Computed values

HSE06 run on interstitial C near the interface of SiO₂ with the ±c faces of 4H-SiC, 0.6 Å into the amorphous SiO2 from interface 2, the C face, (000-1), of 4H-SiC against SiO2, bonded to 1 C + 2 O at charge +2, bonded to 1 C + 1 H + 1 O + 1 Si at charge -2 (remark: one site in one model; includes a wider rearrangement of the stack; this method missed its lab check) finished: transition level above valence band of 4H-SiC (+2/0) = 0.47 eV, transition level below conduction band of 4H-SiC (+2/0) = 2.67 eV, transition level above valence band of amorphous SiO2 (+2/0) = 2.79 eV, transition level below conduction band of amorphous SiO2 (+2/0) = 4.68 eV